Simulation summary

When ordered Al$_{0.375}$In$_{0.125}$Ga$_{0.5}$As (#160) is calculated with PBEsol, the enthalpy of formation is -0.33 eV atom⁻¹.